DFT results

Q: What does LDA give for SrRu2As2 in No. 139?
A: The electronic density of states near the Fermi level (within about 0.2 eV) is 0.345 states/eV per atom.

Task: estimate the PBE result for the (100) surface of rutile VO2 (9.2 Å film).
Answer: electronic density of states near the Fermi level (within about 0.2 eV) 0.402 states/eV per atom, spin polarization ratio near the Fermi energy 97.86 % and maximum spin magnetic moment on a single atom 1.373 μ_B

Q: What does PBE give for the (100) surface of ordered W0.5Mo0.5N in No. 44 (8.6 Å film)?
A: The electronic density of states near the Fermi level (within about 0.2 eV) is 0.584 states/eV per atom.

Q: What does PBE+D3 give for the (001) surface of face-centered cubic Au (4.1 Å film)?
A: The electronic density of states near the Fermi level (within about 0.2 eV) is 0.302 states/eV per atom.